Calculated properties

formula & symmetry & functional & volume [Å³ per atom] \\
\hline
TaMo2 & I4/mmm & DFT-PBE & 16.5 \\